DFT results

- tBuOH adsorbed on bare NiSi(010), in the setting Pnma, whose b is the shortest axis, coverage 0.89 per nm², intact: r2SCAN+rVV10 (remark: the thin slab distorts; the surface is metastable, as it has a lower form) shortest interfacial O-Si bond, adsorbate O to substrate Si 1.83 Å, largest change in C-O bond length on adsorption 0.077 Å, largest change in O-H bond length on adsorption 0.041 Å, largest-magnitude change in C-C bond length on adsorption (signed) -0.012 Å
- O adatom on Si-terminated CoSi2(111): rev-vdW-DF2 nearest-neighbour O_ads–Si_surf distance 1.62 Å, nearest-neighbour O_ads–Co_surf distance 1.96 Å